{"formula": "zirconium monochloride", "sg": "R-3m", "case": "structure optimized with r2SCAN", "xc": "r2SCAN with spin–orbit coupling", "remark": "without dispersion, so weakly bound layers or chains may lie too far apart; the lattice has imaginary phonons at 295 K in one or more functionals", "product ρλ of resistivity and mean free path (constant mean free path, along a) [×10⁻¹⁶ Ω m²]": 72.4, "product ρλ of resistivity and mean free path (constant mean free path, along c) [×10⁻¹⁶ Ω m²]": 3830, "product ρλ of resistivity and mean free path (constant mean free path, from the conductivity's mean over directions) [×10⁻¹⁶ Ω m²]": 108}